Simulation summary

Compound, Symmetry, Case, Functional, Remark, Result, measured
tetragonal MgMo4Ir5, P4/mmm, -, LDA, -, density of electronic states g(E) within roughly 0.2 eV on either side of the Fermi level 0.545 states/eV per atom, -
tetragonal Ba2SeTe, P4/mmm, "neutral Ba-site vacancy (next to 4 Se and 2 Te), 32-atom supercell", optB86b-vdW, "doubtful: the moment doesn't fit the electron count, so bands are partly filled on this k-mesh", total spin moment per cell 1.748 Bohr magnetons; highest spin moment of any atom 0.143 Bohr magnetons, -
monoclinic La2PdZn, P2_1/m, -, r²SCAN, -, density of electronic states g(E) within roughly 0.4 eV on either side of the Fermi level 0.901 states/eV per atom, -
(010) orthorhombic Mn3Ga2Al surface, Cmmm, 11.4 Å thick film, GGA-PBEsol, -, magnetic moment per atom 1.3 μ_B/atom, -
monoclinic LaY3O6, Cm, -, GGA-PBEsol, -, ρ_calc 5.973 g/cc; mean nearest-neighbour distance 2.252 Å; a 13.30 Å; lattice constant b 3.670 Å; c-axis lattice parameter 6.501 Å; angle between the a and c axes of the conventional cell 118.5 deg, -
(001) tetragonal CaNi4Ge6 surface, I-42m, 13.1 Å thick film, HSE06, doubtful: it includes the strain energy of another functional's geometry, γ_surf 0.7 J/m2, -
hexagonal CrGe (chromium monogermanide), P6/mmm, -, r²SCAN, -, density of electronic states g(E) within roughly 0.2 eV on either side of the Fermi level 0.724 states/eV per atom, -
orthorhombic Mg4TeS3, Amm2, -, SOGGA, doubtful: the cell and its end members may not have kept one structure, energy relative to the composition-weighted average of MgTe and MgS in their P42/mnm forms 32.26 meV per atom, -
orthorhombic Sc6Ru5Co, Immm, -, GGA-PBEsol, -, bulk modulus B0 152 GPa, -
Hf6NbC7, R-3m, "neutral C interstitial, 42-atom cell", r²SCAN, -, largest displacement of a host atom 0.610 Å, -
(010) alpha-plumbic oxide surface, -, 14.8 Å thick film, LDA, -, ionisation energy 7.5 eV, -
3R-silver indium oxide, -, -, GGA-PBEsol, -, computed energy band gap 0.3 eV, "band gap 1.9 eV (α, delafossite)"